Simulation summary

| Compound | Case | Method | Remark | Intrinsic coercive field from the maximum slope of the switching path, forward [MV/cm] | E_c (intrinsic, max. path slope, backward) [MV/cm] |
|---|---|---|---|---|---|
| polar orthorhombic (Pca21) Hf0.5Zr0.5O2 with N on 3.12% of the anion sites and compensating vacancies on 1.56% of the O sites | (111) film at 0% biaxial strain, one quasi-random Hf16Zr16O61N2 cell, uniform polarization reversal with the polar and spacer layers swapping roles | DFT (r2SCAN) | the same calculation in r2SCAN+rVV10 missed its lab check; real films switch at far lower fields | 12.4 | 8.3 |